| compound | space group | case | theory | remark | result | experimental value |
|---|---|---|---|---|---|---|
| rhombohedral Ga1 La1 Pd1 Sn1 | R3m, rhombohedral | - | PET-OMAD-S (machine-learned potential) | - | elastic constant C44 43.26 GPa; Poisson's ratio (Hill average) 0.337; longitudinal speed of sound in a polycrystal 3.769 km/s; transverse speed of sound in a polycrystal 1.870 km/s; elastic Debye temperature 220.9 K | - |
| tetragonal As2 Fe2 Rb1 | I4/mmm, tetragonal | - | PET-OMat-S (machine-learned potential) | doubtful: it relaxed to a cell whose proportions differ from the given one's by over 8% | volume 21.1 Å³ per atom | - |
| trigonal Mo3 N6 V1 Zr2 | P312, trigonal | - | LDA | - | density of states within about 0.4 eV of the Fermi level 0.369 states/eV per atom | - |
| monoclinic Ca4 S5 Sr2 Te1 | C2, monoclinic | - | PBEsol | - | highest zone-centre vibration of the computed cell 252.3 cm⁻¹; hole mass (harmonic mean over directions) 0.498 m_e | - |
| tetragonal ordered Cd0.5Hg0.5C2N2S2 | I-4, tetragonal | - | r²SCAN | - | mean electronic relative permittivity 3.424; long-wavelength refractive index (mean over directions) 1.850; birefringence (extraordinary less ordinary index) -0.208 | refractive index 1.9543 (single crystal, at 706.5 nm, in the basal plane, 293 K) |
| tetragonal Nb1 Ta1 Ti1 | I4mm, tetragonal | - | PBEsol | - | bulk modulus 158 GPa | - |
| cubic Ge2 Ni1 | Fm-3m, cubic | - | HISS | - | volume 14.9 Å³ per atom | - |
| monoclinic Ag1 Al3 | P21/m, monoclinic | - | LDA | - | volume 15.9 Å³ per atom | - |
| tetragonal As1 Ru2 Si1 Y1 | I4mm, tetragonal | - | r²SCAN | - | density of states within about 0.2 eV of the Fermi level 0.334 states/eV per atom; Drude plasma energy (mean over directions) 4.635 eV; Drude plasma energy (in the basal plane) 3.931 eV; Drude plasma energy (along c) 5.790 eV; resistivity times mean free path, ρλ (mean over directions) 15.13 10⁻¹⁶ Ω m²; resistivity times mean free path, ρλ (in the basal plane) 20.57 10⁻¹⁶ Ω m² | - |
| cubic Cd1 Sn1 | Pm-3m, cubic | - | r²SCAN | - | density of states within about 0.2 eV of the Fermi level 0.466 states/eV per atom; Drude plasma energy (mean over directions) 9.963 eV; resistivity times mean free path, ρλ (mean over directions) 7.213 10⁻¹⁶ Ω m² | - |
| TaBTe | R-3m | - | BEEF-vdW | - | energy of formation -0.46 eV per atom | - |
| cubic Al1 Nb1 O4 | F-43m, cubic | - | MS2 | - | calculated band gap 5.38 eV | - |
| cubic Mo1 Ta1 Ti1 W1 | F-43m, cubic | - | mBEEF | - | volume 15.8 Å³ per atom | - |
| orthorhombic Ca2 O4 Pt1 | Cmmm, orthorhombic | - | r²SCAN | - | energy of formation -2.23 eV per atom | - |
| chalcopyrite ZnSnN2 | - | -1% strain applied along the [001] axis | PET-MAD-S 1.6 (machine-learned potential) | - | energy relative to the unstrained cell 0.453 meV/atom; uniaxial stress, positive in tension -1.049 GPa | - |
| orthorhombic Co2 Si2 Zr1 | Fmmm, orthorhombic | - | r²SCAN | - | lattice constant a 5.259 Å; lattice constant b 5.260 Å; lattice constant c 9.602 Å; density 6.633 g/cm³; mean distance to the nearest neighbour 2.356 Å; mean distance from Zr to its 16 nearest neighbours 2.959 Å | - |